{"formula": "CuNbF6", "sg": "R-3", "xc": "r2SCAN meta-GGA", "crystal elongation from the Wulff construction": 1.12, "equilibrium morphology flatness": 1, "mean surface energy of the equilibrium morphology [J/m²]": 0.16, "5 nm particle formation energy [eV atom⁻¹]": -2.804}
{"formula": "RhErSr3O6", "sg": "R-3c", "xc": "r2SCAN meta-GGA", "crystal elongation from the Wulff construction": 1.72, "equilibrium morphology flatness": 1, "fractional area of the dominant set of symmetry-equivalent faces on the Wulff polyhedron [%]": 55, "mean surface energy of the equilibrium morphology [J/m²]": 1.20, "5 nm particle formation energy [eV atom⁻¹]": -2.712, "Wadell sphericity of the Wulff polyhedron": 0.90}
{"formula": "Sn3Tl4Rh8Mg3", "sg": "I4/mmm", "xc": "r2SCAN meta-GGA", "crystal elongation from the Wulff construction": 1, "equilibrium morphology flatness": 2.71, "fractional area of the dominant set of symmetry-equivalent faces on the Wulff polyhedron [%]": 55, "mean surface energy of the equilibrium morphology [J/m²]": 0.74, "5 nm particle formation energy [eV atom⁻¹]": -0.298, "Wadell sphericity of the Wulff polyhedron": 0.77}
{"formula": "Eu2H2S", "sg": "P-3m1", "xc": "r2SCAN meta-GGA", "crystal elongation from the Wulff construction": 1, "equilibrium morphology flatness": 1.06, "fractional area of the dominant set of symmetry-equivalent faces on the Wulff polyhedron [%]": 84, "mean surface energy of the equilibrium morphology [J/m²]": 0.52, "5 nm particle formation energy [eV atom⁻¹]": -1.285, "Wadell sphericity of the Wulff polyhedron": 0.84}
{"formula": "SmSF", "sg": "Amm2", "xc": "r2SCAN meta-GGA", "crystal elongation from the Wulff construction": 1.04}
{"formula": "Am2O2(CN2)", "sg": "P-3m1", "xc": "r2SCAN meta-GGA", "crystal elongation from the Wulff construction": 1.45, "equilibrium morphology flatness": 1, "mean surface energy of the equilibrium morphology [J/m²]": 0.66, "5 nm particle formation energy [eV atom⁻¹]": -1.851}
{"formula": "CuTmEuS3", "sg": "Cmcm", "xc": "r2SCAN meta-GGA", "crystal elongation from the Wulff construction": 1.06, "equilibrium morphology flatness": 1.15, "fractional area of the dominant set of symmetry-equivalent faces on the Wulff polyhedron [%]": 45, "mean surface energy of the equilibrium morphology [J/m²]": 0.63, "5 nm particle formation energy [eV atom⁻¹]": -1.831, "Wadell sphericity of the Wulff polyhedron": 0.87}
{"formula": "UYO4", "sg": "P4/mmm", "xc": "r2SCAN meta-GGA", "crystal elongation from the Wulff construction": 1.13, "equilibrium morphology flatness": 1, "fractional area of the dominant set of symmetry-equivalent faces on the Wulff polyhedron [%]": 75, "mean surface energy of the equilibrium morphology [J/m²]": 0.81, "5 nm particle formation energy [eV atom⁻¹]": -3.681, "Wadell sphericity of the Wulff polyhedron": 0.87}
{"formula": "Np2N2Se", "sg": "P-3m1", "xc": "r2SCAN meta-GGA", "crystal elongation from the Wulff construction": 1.17, "equilibrium morphology flatness": 1, "mean surface energy of the equilibrium morphology [J/m²]": 0.89, "5 nm particle formation energy [eV atom⁻¹]": -1.648, "Wadell sphericity of the Wulff polyhedron": 0.86}
{"formula": "EuSrBr2F2", "sg": "P4mm", "xc": "r2SCAN+rVV10", "crystal elongation from the Wulff construction": 1, "equilibrium morphology flatness": 2.37, "fractional area of the dominant set of symmetry-equivalent faces on the Wulff polyhedron [%]": 49, "mean surface energy of the equilibrium morphology [J/m²]": 0.45, "5 nm particle formation energy [eV atom⁻¹]": -3.289, "Wadell sphericity of the Wulff polyhedron": 0.83}
{"formula": "OsBaF6", "sg": "R-3", "xc": "r2SCAN meta-GGA", "crystal elongation from the Wulff construction": 1.72, "equilibrium morphology flatness": 1, "fractional area of the dominant set of symmetry-equivalent faces on the Wulff polyhedron [%]": 70, "mean surface energy of the equilibrium morphology [J/m²]": 0.30, "5 nm particle formation energy [eV atom⁻¹]": -2.790, "Wadell sphericity of the Wulff polyhedron": 0.87}
{"formula": "Eu2O2S", "sg": "P-3m1", "xc": "r2SCAN meta-GGA", "crystal elongation from the Wulff construction": 1.18, "equilibrium morphology flatness": 1, "mean surface energy of the equilibrium morphology [J/m²]": 0.72, "5 nm particle formation energy [eV atom⁻¹]": -2.727}
{"formula": "RhAuF6", "sg": "R-3", "xc": "r2SCAN meta-GGA", "crystal elongation from the Wulff construction": 1.17, "equilibrium morphology flatness": 1, "fractional area of the dominant set of symmetry-equivalent faces on the Wulff polyhedron [%]": 100, "mean surface energy of the equilibrium morphology [J/m²]": 0.18, "5 nm particle formation energy [eV atom⁻¹]": -1.409, "Wadell sphericity of the Wulff polyhedron": 0.80}
{"formula": "ReMgF6", "sg": "R-3", "xc": "r2SCAN meta-GGA", "crystal elongation from the Wulff construction": 1.09, "equilibrium morphology flatness": 1, "mean surface energy of the equilibrium morphology [J/m²]": 0.46, "5 nm particle formation energy [eV atom⁻¹]": -2.850}
{"formula": "NpTe", "sg": "Pm-3m", "xc": "r2SCAN+rVV10", "crystal elongation from the Wulff construction": 1, "equilibrium morphology flatness": 1, "proportion of the equilibrium crystal habit covered by {100} faces [%]": 6}
{"formula": "ZnIrF6", "sg": "R-3", "xc": "r2SCAN meta-GGA", "crystal elongation from the Wulff construction": 1.12, "equilibrium morphology flatness": 1, "fractional area of the dominant set of symmetry-equivalent faces on the Wulff polyhedron [%]": 99, "mean surface energy of the equilibrium morphology [J/m²]": 0.34, "5 nm particle formation energy [eV atom⁻¹]": -1.975, "Wadell sphericity of the Wulff polyhedron": 0.81}